Computed values

rhombohedral Co1 Ir1 (space group R-3m) was studied in r2SCAN meta-GGA, where its volume equals 13 Å³/atom. Within r2SCAN meta-GGA, monoclinic Ge1 La2 Rh1 Ru2 (space group C2/m) is found to have a volume of 19 Å³/atom. Within r2SCAN meta-GGA, tetragonal Mo2 O4 Sr1 (space group P4/mbm) is found to have a volume of 12 Å³/atom. Within r2SCAN+rVV10, monoclinic Fe1 Te2 Tl1 (space group C2/m) is found to have a volume of 31 Å³/atom.